Computed values

Compound; Symmetry; System; Theory; Remark; Energy change of the overall reaction per etched atom [eV]
LaCl3 (bulk); P63/m; etch reaction LaCl3(s) + 2 Hhfac(g) → LaCl(hfac)2(g) + 2 HCl(g); r2SCAN+rVV10; -; 2.49
elemental Co in bulk form; P63/mmc; etch reaction Co(s) + 2 HCl(g) + 2 NH3(g) → CoCl2(NH3)2(g) + H2(g); rev-vdW-DF2//r2SCAN+rVV10; "only r2SCAN+rVV10 has a lab check's verdict; another spin state is close in energy"; -0.55
amorphous-phase HfF4; -; reaction Hf* + 4 F* + 2 HI(g) → Hf vacancy + HfF2I2(g) + 2 HF(g) at a top Hf atom (originally bonded to 6 F), periodic surface cell, 1.39 nm² in area; HSE06-D3(BJ)//r2SCAN+rVV10; "r2SCAN+rVV10 missed its lab check on which materials etch; one site of one small amorphous model"; 3.17
LaF3 (bulk); P-3c1; etch reaction LaF3(s) + 3 HCl(g) → LaCl3(g) + 3 HF(g); r2SCAN+rVV10; -; 4.72
amorphous HfOF2; -; reaction Hf* + 4 F* + HCl(g) → Hf vacancy + HfF3Cl(g) + HF(g) at a top Hf atom (originally bonded to 6 F), 1.39 nm² cell; ωB97M-V//r2SCAN+rVV10; "r2SCAN+rVV10 missed its lab check on which materials etch; one site of one small amorphous model"; 3.24
(110) MgF2 surface; -; reaction Mg* + 2 F* + 2 HCOOH(g) → Mg vacancy + Mg(HCOO)2(g) + 2 HF(g) at a top Mg atom (originally bonded to 5 F), periodic surface cell, 1.58 nm² in area; HSE06-D3(BJ)//r2SCAN+rVV10; r2SCAN+rVV10 missed its lab check on which materials etch; 5.05
amorphous AlF3; -; reaction Al* + 3 F* + 2 HNMe2(g) → Al vacancy + AlF(NMe2)2(g) + 2 HF(g) at a top Al atom (originally bonded to 5 F), 1.39 nm² cell; r2SCAN+rVV10; "this method missed its lab check on which materials etch; one site of one small amorphous model"; 6.40
F-covered amorphous Al2O3 (7.2 F atoms/nm²); -; reaction Al* + 3 F* + 2 PMe3(g) → Al vacancy + AlF3(PMe3)2(g) at a top Al atom (originally bonded to 2 O and 2 F), periodic surface cell, 1.11 nm² in area; ωB97M-V//r2SCAN+rVV10; "not checked against measurements; one patch of a glass that a learned potential made; the surface is metastable, as it has a lower form"; 1.04
GaF3(01-12) with a single GaF3 unit added; -; reaction Ga* + 3 F* + 3 SiCl4(g) → GaCl3(g) + 3 SiFCl3(g) at the added Ga atom (originally bonded to 6 F), periodic surface cell, 2.01 nm² in area; RPBE//r2SCAN+rVV10; r2SCAN+rVV10 missed its lab check on which materials etch; -1.52
fluorinated anatase TiO2(101), with 10.3 F per nm²; -; reaction Ti* + 4 F* + 2 Al(CH3)3(g) → Ti vacancy + TiF2(CH3)2(g) + 2 AlF(CH3)2(g) at a top Ti atom (originally bonded to 4 O and 2 F), 1.16 nm² cell; RPBE//r2SCAN+rVV10; r2SCAN+rVV10 missed its lab check on which materials etch; 1.37
(10-14) MgCl2 surface; -; reaction Mg* + 2 Cl* + 2 N2H4(g) → Mg vacancy + MgCl2(N2H4)2(g) at a top Mg atom (originally bonded to 5 Cl), periodic surface cell, 1.56 nm² in area; r2SCAN+rVV10; not checked against measurements; 0.60
clean (010) facet of β-Ga2O3; -; reaction Ga* + 3 HCl(g) + PMe3(g) → Ga vacancy holding 3 H + GaCl3(PMe3)(g) at a top Ga atom (originally bonded to 3 O), periodic surface cell, 1.37 nm² in area; rev-vdW-DF2//r2SCAN+rVV10; "not checked against measurements; the surface is metastable, as it has a lower form"; -5.21
bulk InF3; R-3c; etch reaction InF3(s) + 2 HNMe2(g) → InF(NMe2)2(g) + 2 HF(g); r2SCAN+rVV10; -; 4.63
fluorinated wurtzite ZnO(10-10) with 11.9 F/nm²; -; reaction Zn* + 2 F* + CH4(g) → Zn vacancy + ZnF(CH3)(g) + HF(g) at a top Zn atom (originally bonded to 4 F and 1 O), periodic surface cell, 1.34 nm² in area; HSE06-D3(BJ)//r2SCAN+rVV10; "r2SCAN+rVV10 missed its lab check on which materials etch; the surface is metastable, as it has a lower form"; 3.14
amorphous HfO2 with 6.7 F per nm²; -; reaction Hf* + 4 F* + HCOOH(g) → Hf vacancy + HfF3(HCOO)(g) + HF(g) at a top Hf atom (originally bonded to 5 F and 1 O), 1.19 nm² cell; RPBE//r2SCAN+rVV10; "r2SCAN+rVV10 missed its lab check on which materials etch; one patch of a glass that a learned potential made; the surface is metastable, as it has a lower form"; 1.92
(010) YF3 surface; -; reaction Y* + 3 F* + 2 SiCl4(g) → Y vacancy + YFCl2(g) + 2 SiFCl3(g) at a top Y atom (originally bonded to 8 F), periodic surface cell, 1.66 nm² in area; RPBE//r2SCAN+rVV10; r2SCAN+rVV10 missed its lab check on which materials etch; 2.73